First-principles data

Ni(PF₃)₂* dissociation into Ni(PF₃)* and PF₃* on the Ni/Si-terminated NiSi(111) surface was studied in RPBE//rev-vdW-DF2 (remark: this method puts whole depositions too far uphill), where its reaction energy with each species adsorbed separately equals -0.53 eV. the reaction CH3C(CH2)CHC(CH2)CH2* → CH3C(CH)CHC(CH2)CH2* + H* on Ru(10-15) was studied in rev-vdW-DF2 (remark: not checked against measurements), where its reaction energy with each species adsorbed separately equals 0.09 eV.